According to rev-vdW-DF2//r2SCAN+rVV10, the reaction O-Ge(OMe)3* + Se(SiMe3)2 → O-Ge(OMe)2(Se(SiMe3))* + SiMe3(OMe) (ligand swap with a co-reactant; following O-H* + Ge(OMe)4 → O-Ge(OMe)3* + MeOH; the grafted Ge is bonded to one O of the surface) on SiO2(101) (α-cristobalite, 4.9 single silanols/nm²) (simulation cell of area 1.63 nm²) (remark: not checked against measurements) has an intrinsic activation energy (adsorbed state to transition state) of 0.72 eV, a transition-state energy relative to the separated reactants of 0.09 eV, a backward activation energy from the adsorbed product complex of 1.51 eV and an effective barrier with desorption included (largest climb from any state to a later one along the reaction path) of 0.72 eV.